| Crystal | Symmetry | System | Method | Surface energy [J/m2] |
|---|---|---|---|---|
| SrPb2O3 | Pnma | (010) surface | r2SCAN+rVV10 | 0.17 |
| (001)-oriented AgGa3P2Se2 surface | P-4m2 | - | r2SCAN | 0.38 |